First-principles data

When Mo3Hf2Ge4 (space group #14) is calculated with PBE, the formation energy is -0.38 eV per atom.